chlorinated monoclinic HfO2(-111), with 9.2 Cl per nm², reaction Hf* + THF(g) → Hf(THF)* at a top Hf atom (originally bonded to 4 O and 3 Cl), 1.31 nm² cell by rev-vdW-DF2//r2SCAN+rVV10 (remark: not checked against measurements; includes the strain of a crowded layer; may include a rearrangement of the surface) -> reaction energy of ligand uptake -1.66 eV
HfZrO4 (space group Pc), N on O's site next to a vacancy of O, polar orthorhombic phase, Hf and Zr in alternate (001) planes, charge -1, on the O site with 2 Hf at 2.12 to 2.24 Å and 2 Zr at 2.15 to 2.26 Å and the O site with 2 Hf at 2.13 to 2.25 Å and 2 Zr at 2.13 to 2.26 Å, atom: O with 2 Zr at 2.10 to 2.15 Å and 1 Hf at 2.12 Å, 4.3 Å from the defect by r²SCAN -> net Bader charge on O in the ground state -1.33 e, O Bader charge variation ΔQ with respect to the perfect lattice -0.01 e
gas-phase reaction ZnEt2(C2H4) → ZnEt2 + C2H4 by ωB97M-V//PBE0-D3(BJ) (remark: not checked against measurements; a ligand is only loosely held) -> DH_298 (bond dissociation enthalpy) 12.9 kJ/mol, reaction Gibbs free energy at 298 K and 1 bar -26 kJ/mol, reaction Gibbs free energy at 500 K and 1 bar -55 kJ/mol, reaction Gibbs free energy at 700 K and 1 bar -84 kJ/mol
α-cristobalite SiO$_{2}$(101) with 4.9 Q³ silanols per nm², MoO2Cl2 adsorbed on a full inhibitor layer of (dimethylamino)trimethylsilane (bound by SiMe3(NMe2) + H* → SiC3H9* + C2H7N; 2.5 per nm²), supercell area of 1.63 nm² by r2SCAN+rVV10 -> shortest adsorbate–surface O–H distance (O of the adsorbate, H of the surface) 1.94 Å, height of the precursor Mo atom above the topmost heavy atom of the undisturbed layer 1.1 Å, net molecular charge in the adsorbed state (Bader partitioning) -0.01 e
adsorbate-free Mo (110) facet, surface Mo atom (bonded to H and 10 Mo, and to 3 C of the adsorbate; 0.2 Å above the adsorbate-free surface's top heavy atom) beside reacted Mo(C6H6)2 (split into C12H11Mo (on Mo) and H (on Mo)), 0.89 nm⁻² coverage by PBEsol ΔSCF on r2SCAN+rVV10 geometries (remark: its lab check passed, but had no case like this; other products may be lower) -> BE(Mo 3d5/2) relative to the Fermi edge with single-line experimental calibration 227.93 eV, Mo 3d5/2 core-level shift with respect to the substrate line 0.03 eV
insertion RuCl2(CO)3(g) + SiH2(g) → Ru(SiH2Cl)Cl(CO)3(g) by ωB97X-D3(BJ) -> Ru···Cl distance for the cleaved bond in the product 3.63 Å, MBO of the broken Ru–Cl bond in the product 0.04, Ru-Si distance in the product (new bond) 2.30 Å, Ru-Si Mayer BO (bond formed, product) 1.03, Si-Cl distance in the product (new bond) 2.07 Å, Si-Cl Mayer BO (bond formed, product) 1.09
unsupported (111) nanosheet comprising 8 cationic layers of orthorhombic Pca21-ZrO$_{2}$, polar axis along c, 4 H$_{2}$O adsorbed on each surface and 1 H⁺ transferred from the positive to the negative surface per 46 Å² cell by r2SCAN+rVV10 (remark: not checked against measurements; some molecules are loosely bound and turn easily; sensitive to the arrangement of H; the k-mesh can miss a band edge) -> ionisation energy of the positively polarised face 6.31 eV, ionization potential of the negatively polarized surface 5.35 eV, EA of the positively polarized surface 1.95 eV, P− surface electron affinity 0.98 eV, calculated E$_{gap}$ (counting any surface states) 4.36 eV
one W atom on free-standing pristine monolayer 1H-WSe2, at 2% biaxial tension, where it lands, in a periodic sheet of 81 atoms by HSE06+rVV10 on r2SCAN+rVV10 geometries -> HOMO energy relative to the vacuum level on the atom's side -4.71 eV, energy of the lowest unoccupied state referenced to the atom-side vacuum level -4.01 eV
gaseous W(C6H6)(CO)2, name: (benzene)dicarbonyltungsten by binary-encounter-Bethe (BEB) theory on Hartree-Fock orbitals with an ωB97M-V threshold (remark: not checked against measurements; Hartree-Fock's electronic state may differ from DFT's) -> total cross section for ionization by electron impact at 8 eV 0.791 Å², total cross section for ionization by electron impact at 10 eV 2.42 Å², total cross section for ionization by electron impact at 12 eV 3.89 Å², total cross section for ionization by electron impact at 15 eV 6.18 Å², total cross section for ionization by electron impact at 20 eV 10.5 Å², total cross section for ionization by electron impact at 30 eV 17.4 Å²
reaction Ru(MeCp)2(g) + 5/2 (CH3)3CNH2(g) → Ru(s) + 39/4 C2H4(g) + 5/2 HCN(g) by r2SCAN+rVV10//rev-vdW-DF2 (remark: this method missed its lab check, putting depositions too far uphill) -> electronic energy change of the reaction, ΔE 12.71 eV, reaction free energy at 200 °C with each gas at 1 bar 4.81 eV, reaction free energy at 300 °C with each gas at 1 bar 3.35 eV, reaction free energy at 400 °C with each gas at 1 bar 1.92 eV
wurtzite AlN (space group P63mc), P on Al's site by r²SCAN -> minimum P–N interatomic distance in charge state 0 1.77 Å, phosphorus displacement from the lattice site in the 0 charge state 0.11 Å, minimum P–N interatomic distance in charge state -2 1.84 Å, phosphorus displacement from the lattice site in the -2 charge state 0.60 Å
extra Ba atom in organosilicate glass (SiCOH) with one methyl group to each Si, net charge +2, Fermi energy at midgap, cell average over ground-state sites by DD-PBE0 on r2SCAN geometries (remark: not checked against measurements; the glass is a bond-switching model) -> solution energy referenced to the isolated Ba atom -3.67 eV
one F-for-Sc substitution 2.6 Å deep in ScSi(010) with Sc termination, axes c < a < b, F relaxes off the site by rev-vdW-DF2 -> height h of F above the top atoms of the bare surface -3.46 Å, distance of F from the ideal lattice position 2.14 Å, F–Sc NN distance 2.17 Å, F–Si NN distance 2.53 Å, Bader net atomic charge Q(F) -0.85 e, max. host atom displacement 0.26 Å
breakup of surface-bound SiH$_{2}$OC(CH$_{3}$)(CHC(CH$_{3}$)(O)) into surface-bound acac and SiH$_{2}$ fragments on the PtSi(011) slab terminated by silicon (bulk cell edges b < a < c), acac: acetylacetonate by optB88-vdW//rev-vdW-DF2 (remark: not checked against measurements) -> reaction energy with each species adsorbed separately 0.50 eV
(Zn, O)-codoped AlN in the layered hexagonal structure (buckling fixed at zero, 2.08% cation and 2.08% anion substitution, respectively), fully relaxed, single Al$_{47}$ZnN$_{47}$O SQS by HSE06 on r2SCAN+rVV10 geometries (remark: not checked against measurements) -> VBM relative to wurtzite, aligned at the anions 1.03 eV, ΔE$_{c}$ relative to wurtzite (anion-aligned) 0.35 eV
diamond (C), Cd on a lattice site, defects of charge -2 at 1×10²⁰ cm⁻³, 300 K, single-mode relaxation time approximation, no scattering by free electrons or holes by PBEsol (partly with r2SCAN force constants) + T-matrix and Boltzmann transport (remark: the same calculation in r2SCAN missed its lab check on dopants that give free carriers; from a small supercell, whose images affect the defect strongly) -> phonon frequency at 50% thermal conductivity accumulation 12 THz, phonon mean free path Λ corresponding to a normalized cumulative thermal conductivity of 50% 140 nm
indium zinc oxide (amorphous, 1 In per 5 Zn), H atom (of a hydroxyl; nearest O at 0.976 and 1.83 Å; its O has Zn at 1.96 Å (which has 4 O), Zn at 2.03 Å (4 O), In at 2.46 Å (4 O)) at interstitial H (charge -1; as a hydroxyl; nearest metals Zn at 2.3 Å, Zn at 2.4 Å, Zn at 2.4 Å, Zn at 2.5 Å and In at 2.8 Å) by HSE06 on r2SCAN geometries (remark: such values missed their lab check, which had only other elements; a learned potential made the glass; it may ionize in a larger cell; metals trap two of the electrons, and in HSE06 such forms are almost never as stable as charge +1) -> ²H C_Q 0.259 MHz, EFG tensor asymmetry 0.07
tetragonal (P42/nmc) HfO2 with Ca on 3.12% of the cation sites and compensating vacancies on 1.56% of the O sites, clamped to the polar phase's (111) plane at +3% biaxial strain, in its own lowest orientation, one quasi-random Hf31CaO63 cell by r2SCAN+rVV10 (remark: the tetragonal cell is distorted, and is tetragonal only on average) -> mean Bader charge on Ca atoms 1.59 e, mean Bader charge on Hf atoms 2.73 e, mean Bader charge on O atoms -1.37 e
beta-Ga2O3 (space group C2/m), Ge on Ga's site next to interstitial H, in its lowest form at each charge by HSE (remark: the pair may not be bound; not checked against measurements) -> ΔE^f (q = +2, E$_{F}$ = E$_{v}$, hydrostatic, ΔV/V$_{0}$ = -1.5%) 36 meV, ΔE^f (q = +2, E$_{F}$ = E$_{v}$, hydrostatic, ΔV/V$_{0}$ = +1.5%) -38 meV, formation enthalpy change of the defect in charge state +2 with -2% equibiaxial strain in the (001) plane, Fermi energy at the valence-band edge 105 meV, formation enthalpy change of the defect in charge state +2 with +2% equibiaxial strain in the (001) plane, Fermi energy at the valence-band edge 104 meV, formation energy relative to the unstrained crystal at -1% strain under [100] uniaxial stress, charge +2, Fermi energy at the valence band edge 18 meV, formation energy relative to the unstrained crystal at +1% strain under [100] uniaxial stress, charge +2, Fermi energy at the valence band edge -15 meV
pre-reactive complex in the gas-phase reaction of MoCl4 with (CH3)2NNH2 forming Mo(CH3N(CH3)NH)Cl3 and HCl, S = 1 by PBE0-D3(BJ)//ωB97X-D3(BJ) (remark: not checked against measurements) -> ΔH_298 with respect to the isolated reactants -111.3 kJ/mol
aqueous [Bi(C3H4N2)(H2O)7]³⁺, dodecahedral, singlet, ligand bound by 1 ring N, protonated at ring N; ligand, in any protonation state: pyrazole by ωB97M-V/SMD//B3LYP-D4 with no outer waters -> q$_{IAO}$(Bi) 1.81 e, intrinsic atomic orbital charge on the pyrazole ligand 0.24 e, ⟨q$_{IAO}$⟩ of the H₂O ligands 0.14 e, IAO charge on the most positive H 0.437 e
SiHI2 adsorbed on Si-terminated CoSi2(111) precovered with 4.0 (Cp) per nm², 1.49 nm² cell by optB88-vdW//rev-vdW-DF2 (remark: the same calculation in rev-vdW-DF2 missed its lab check on clean surfaces; the layer rearranges into a higher form than its reference, and a lower one may exist; an adsorbed state may be short-lived; the clean surface's cell may differ in width) -> adsorption energy difference from the bare surface (positive if weaker) 1.47 eV
HfO$_{2}$ in the tetragonal P42/nmc phase with 6.25% titanium substitution on the cation sublattice, epitaxially strained to the (111) plane of the polar phase at +2% biaxial strain, in its own lowest-energy orientation, single Hf$_{30}$Ti$_{2}$O$_{64}$ SQS by GGA-PBEsol (remark: the same calculation in r2SCAN+rVV10 missed its lab check; the tetragonal cell is distorted, and is tetragonal only on average) -> film energy relative to the polar orthorhombic phase (Pca2_1) film 31.0 meV per formula unit
reaction Ni(Me-amd)2* + H* → Ni(Me-amd)* + HMe-amd* on Ni-terminated δ-Ni2Si(100) (axes b < a < c), HMe-amd: N,N'-dimethylacetamidine, Me-amd: N,N'-dimethylacetamidinate by harmonic transition-state theory on RPBE//rev-vdW-DF2 (remark: the saddle is only one stage's, and another may be higher; the barrier may be far too high, as the path may not begin at the reactant's lowest pose; DFT didn't follow the whole path) -> log10 k$_{fwd}$ (s⁻¹ per site, unit coverages) at 200 °C 5.4, log10 k$_{fwd}$ (s⁻¹ per site, unit coverages) at 300 °C 6.8, log10 k$_{fwd}$ (s⁻¹ per site, unit coverages) at 400 °C 7.7, log10 of the reverse reaction rate per site in s⁻¹ at unit coverages and 300 °C 2.8
indium gallium oxide (amorphous, 2 In per 1 Ga), O atom (bonded to 2 In and 1 Ga; 3.42 Å from the defect) at an O vacancy (charge +2; the missing O was bonded to 3 In and 1 Ga; nearest metals Ga at 2.1 Å, In at 2.2 Å, In at 2.6 Å, In at 2.6 Å and Ga at 3.3 Å) by LAK on r2SCAN geometries (remark: such values missed their lab check; a learned potential made the glass) -> oxygen-17 quadrupolar coupling C_Q 2.76 MHz
As in place of one N atom 0.8 Å below the N-terminated ε-TaN(10-11) surface, arsenic relaxes away from the ideal site by rev-vdW-DF2 (remark: this method missed its lab check on pure metals) -> substitution energy (As taken from gaseous AsH3 minus 3/2 H2, N returned to gaseous NH3 minus 3/2 H2) 0.06 eV, E$_{seg}$ (vs. equivalent site 4.8 Å deep, negative when this site is preferred) -4.61 eV
rock-salt MgO supercell with 8 of its 16 Mg atoms replaced by Ca, one quasi-random structure, cell and atomic positions fully optimized by LDA (remark: not checked against measurements) -> energy relative to 0.5 rock-salt MgO + 0.5 rock-salt CaO 207.3 meV per formula unit
second intermediate in the aqueous cleavage of the Si-O bond of Si(OH)3-OB(OH)3⁻ (a cluster model of borosilicate glass) by water (helped by H3PO4), 3 further explicit waters, etchant at 1 mol/L, associative path; at this point: adduct by B3LYP-D4/C-PCM -> Si–O distance to the leaving group 1.968 Å
single Ir atom on freestanding 1T-PtS$_{2}$ monolayer with one S vacancy in the top S layer by r2SCAN+rVV10 (remark: not checked against measurements; from below, a trap on the path costs more to leave) -> E$_{b}$(top→bottom) through the sheet, referenced to the landing site 2.34 eV, E$_{a}$ for penetration of the sheet from below, from the landing site 0.69 eV
aqueous conversion of [Hg(C5H7O2)(H2O)]⁺ (linear, singlet, ligand bound by 1 C) to [Hg(C5H7O2)(H2O)3]⁺ (seesaw, singlet, ligand bound by 1 C), balanced by liquid water; ligand, in any protonation state: acetylacetonate by ωB97M-V/SMD//B3LYP-D4 with no outer waters (remark: not checked against measurements) -> standard Gibbs energy difference (products − reactants) at 25 °C 3.6 kJ/mol
zinc-blende GaSb (space group F-43m), N on Sb's site, in the growth that favours it most, with chemical potentials relative to the elements of -1.03 eV for N and -0.03 eV for Sb by r2SCAN+rVV10 with HSE06 band edges (remark: an unsure finite-size correction; not checked against measurements) -> E$_{form}$ at the VBM (q = -1) 3.65 eV, E$_{form}$ at the VBM (q = -2) 4.30 eV
gas-phase dissociation Co(CO)(NO)(CNMe) → Co(NO)(CNMe) + CO, CNMe: methyl isocyanide by r2SCAN-D4//ωB97X-D3(BJ) (remark: not checked against measurements) -> ΔE$_{diss}$(0 K) 1.97 eV